r2SCAN+rVV10 run on Ru(0001), with a quarter layer of O in hcp hollows (2×2), surface O atom (bonded to 2 Ru, and to Hf of the adsorbate; 0.5 Å above the adsorbate-free surface's top heavy atom) beside intact adsorbed HfBr4, coverage 0.99 per nm² (remark: partly dissociated, with a bond stretched by over 18%; a bond of the surface opens) finished: shortest O-Ru bond distance = 2.14 Å, d_max(O–Ru) = 2.20 Å, bond length between surface O and adsorbate Hf = 1.92 Å